DFT results

At the DFT (PBEsol) level, Li4CaCdGe2 (#166) (ε_biax = -1% in the (0001) plane) shows a N(E) within ~0.2 eV of EF of 0.243 states/eV per atom.
At the PBEsol+SOC level, MgCu2-type SrAl2 (#227) shows a N(E) within ~0.2 eV of EF of 0.510 states/eV per atom.
According to HSE06 hybrid DFT, Sc3Ga2N5 (#71) (cell parameters taken from Sc3In2N5) has a calculated bandgap energy of 2.15 eV.
According to MACE-MPA-0 (machine-learned potential), HfZrSnSiO8 (#47) has a V/N of 11.7 Å³ per atom.